Calculated properties

* trigonal MoZrGeS₆ (P3m1, no. 156): r2SCAN+rVV10 (remark: without LO-TO splitting) top zone-centre optical mode 399 cm^-1
* monoclinic Sr₃Ba₃S₂Se₄ (C2, no. 5): GGA-PBEsol (remark: without LO-TO splitting) top zone-centre optical mode 197 cm^-1
* orthorhombic titanium monosilicide (TiSi) (Cmcm, no. 63): CHGNet 0.3.0 (machine-learned potential) (remark: without LO-TO splitting) top zone-centre optical mode 364 cm^-1
* monoclinic ordered Ti₂Mo₀.₅W₀.₅Al₃ (C2/m, no. 12), +1.6% uniaxial strain along [010]: r2SCAN meta-GGA (remark: without LO-TO splitting) top zone-centre optical mode 365 cm^-1
* tetragonal CoSc₄ (I4/m, no. 87), +0.5% biaxial strain in the (100) plane: MACE-MPA-0 (machine-learned potential) (remark: without LO-TO splitting) top zone-centre optical mode 203 cm^-1
* Y2AuGe (Amm2): HSE06 hybrid DFT (remark: without LO-TO splitting) top zone-centre optical mode 181 cm^-1
* orthorhombic silver(III) oxide (Ag₂O₃) (Fdd2, no. 43), +3% uniaxial strain along [001]: HSE06 hybrid DFT (remark: without LO-TO splitting) top zone-centre optical mode 602 cm^-1
* trigonal Zr₄Si₂CN (P-3m1, no. 164), -2.25% biaxial strain in the (0001) plane: r2SCAN meta-GGA (remark: without LO-TO splitting) top zone-centre optical mode 584 cm^-1
* MoNi2 (Cmcm): SevenNet-l3i5 (machine-learned potential) (remark: without LO-TO splitting) top zone-centre optical mode 241 cm^-1
* tetragonal Ga₂ZnZr (P4/mmm, no. 123), at 1.5 GPa: GGA-PBEsol (remark: without LO-TO splitting) top zone-centre optical mode 249 cm^-1
* monoclinic Ga₃V₂ (C2/m, no. 12): HSE12 (remark: without LO-TO splitting) top zone-centre optical mode 305 cm^-1
* rhombohedral aluminum monosulfide (AlS) (R-3m, no. 166): HSE06+D3(BJ) (remark: without LO-TO splitting) top zone-centre optical mode 519 cm^-1
* Zn4IrCu (I4/mmm): PET-OMat-S (machine-learned potential) (remark: without LO-TO splitting) top zone-centre optical mode 260 cm^-1
* HfNbC2 (R3m), on the lattice of TiNbC2: PET-OMat-S (machine-learned potential) (remark: without LO-TO splitting) top zone-centre optical mode 748 cm^-1
* orthorhombic ordered Cd₀.₇₅Zn₀.₂₅Te₀.₇₅S₀.₂₅ (Pmm2, no. 25), +2% uniaxial strain along [001], other dimensions held: PET-OMat-S (machine-learned potential) (remark: without LO-TO splitting) top zone-centre optical mode 233 cm^-1
* rhombohedral ordered Ge₀.₃₇₅Sn₀.₆₂₅ (R3m, no. 160): r2SCAN meta-GGA (remark: without LO-TO splitting) top zone-centre optical mode 229 cm^-1
* trigonal SnBa₂Te₃ (P-3m1, no. 164): PET-OMat-S (machine-learned potential) (remark: without LO-TO splitting) top zone-centre optical mode 119 cm^-1
* tetragonal ordered GaP₀.₆As₀.₄ (I-4m2, no. 119): r2SCAN meta-GGA (remark: without LO-TO splitting) top zone-centre optical mode 378 cm^-1
* trigonal Ta₂HfC₃ (P-3m1, no. 164): GGA-PBEsol (remark: without LO-TO splitting) top zone-centre optical mode 710 cm^-1
* Pb2SnSe2Te (P3m1): HSE06 hybrid DFT (remark: without LO-TO splitting) top zone-centre optical mode 150 cm^-1
* tetragonal AlZnY₂ (P4/mmm, no. 123): PET-OMAD-S (machine-learned potential) (remark: without LO-TO splitting) top zone-centre optical mode 236 cm^-1
* vacancy-ordered double perovskite cesium hafnium bromide (Fm-3m, no. 225), started as I4/m: r2SCAN meta-GGA (remark: without LO-TO splitting) top zone-centre optical mode 200 cm^-1
* orthorhombic CdGePSb (I2₁2₁2₁, no. 24): GGA-PBEsol (remark: without LO-TO splitting) top zone-centre optical mode 326 cm^-1
* orthorhombic ScLuSe₂BrCl (Pmm2, no. 25): HSE06+D3 (remark: without LO-TO splitting) top zone-centre optical mode 300 cm^-1